Calculated properties

LaPdZn in P-62m by r²SCAN → mean Bader basin volume (La) 22.3 Å³, mean Bader basin volume (Pd) 24.4 Å³, mean Bader basin volume (Zn) 18.8 Å³
Al$_2$O$_{10}$Rb$_2$Si$_3$ in Fdd2, #43 by r²SCAN → mean Bader basin volume (Rb) 28.2 Å³, mean Bader basin volume (Al) 3.5 Å³, mean Bader basin volume (Si) 2.7 Å³, mean Bader basin volume (O) 18.3 Å³
AlHf$_2$Zn$_3$ in Fmmm, #69 by r²SCAN → mean Bader basin volume (Hf) 15.9 Å³, mean Bader basin volume (Zn) 18.1 Å³, mean Bader basin volume (Al) 14.3 Å³
Ca$_3$O$_{12}$V$_4$Y in Pm, #6 by r²SCAN+U → mean Bader basin volume (Ca) 11.1 Å³, mean Bader basin volume (Y) 12.0 Å³, mean Bader basin volume (V) 6.9 Å³, mean Bader basin volume (O) 12.0 Å³
AgCoIO$_6$ in C2, #5 by r²SCAN → mean Bader basin volume (Ag) 15.6 Å³, mean Bader basin volume (Co) 7.0 Å³, mean Bader basin volume (I) 8.9 Å³, mean Bader basin volume (O) 12.3 Å³
Au$_2$Ba$_3$Zn in P4/mmm, #123 by r²SCAN → mean Bader basin volume (Ba) 28.6 Å³, mean Bader basin volume (Au) 36.8 Å³, mean Bader basin volume (Zn) 35.4 Å³
K3YAc2Se6 in C2/m by r²SCAN+rVV10 → mean Bader basin volume (K) 22.0 Å³, mean Bader basin volume (Y) 16.0 Å³, mean Bader basin volume (Ac) 25.7 Å³, mean Bader basin volume (Se) 42.2 Å³
NiPd$_4$W in C2/c, #15 by r²SCAN → mean Bader basin volume (W) 14.0 Å³, mean Bader basin volume (Ni) 11.3 Å³, mean Bader basin volume (Pd) 15.0 Å³
LuNi$_7$O$_{12}$ in Im-3, #204 by r²SCAN+U → mean Bader basin volume (Lu) 11.3 Å³, mean Bader basin volume (Ni) 7.7 Å³, mean Bader basin volume (O) 10.0 Å³
Ag$_2$HfNa$_2$Te$_4$ in C2/m, #12 by r²SCAN+rVV10 → mean Bader basin volume (Na) 10.5 Å³, mean Bader basin volume (Ag) 21.1 Å³, mean Bader basin volume (Hf) 15.4 Å³, mean Bader basin volume (Te) 41.2 Å³
SrIrSbO6 in P-31c by r²SCAN → mean Bader basin volume (Sr) 17.9 Å³, mean Bader basin volume (Ir) 11.6 Å³, mean Bader basin volume (Sb) 9.3 Å³, mean Bader basin volume (O) 15.1 Å³
Ba2ZnHfTe5 in Cmc21 by r²SCAN+rVV10 → mean Bader basin volume (Ba) 28.1 Å³, mean Bader basin volume (Zn) 16.9 Å³, mean Bader basin volume (Hf) 15.6 Å³, mean Bader basin volume (Te) 43.1 Å³